Calculated properties

monoclinic HfO2 (space group No. 14), N(i), total spin moment of 1 μB in the +2 charge state and 0 μB in the +1 charge state by HSE06 (remark: the host also self-traps holes; such energies were too low in their lab check) => classical (Franck-Condon) emission energy for radiative hole capture at charge +1 0.20 eV, vertical valence-band-to-defect transition energy, initial charge +2 4.08 eV
β-Si3N4, Ti(Si), total spin moment of 0 μB in the 0 charge state and 1 μB in the -1 charge state by HISS (remark: such values missed their lab check) => vertical photoluminescence energy for electron capture at charge 0 2.02 eV, E_opt (vertical), electron photoionization to the conduction band from charge -1 3.72 eV, classical (Franck-Condon) emission energy for radiative hole capture at charge -1 2.90 eV, vertical valence-band-to-defect transition energy, initial charge 0 4.61 eV
diamond cubic Si (space group Fd-3m), Tl on Si's site, net spin 1 μB at charge 0 and 0 μB at charge -1 by DD-r2SCAN (remark: such values missed their lab check) => vertical photoluminescence energy for electron capture at charge 0 0.82 eV, vertical valence-band-to-defect transition energy, initial charge 0 0.33 eV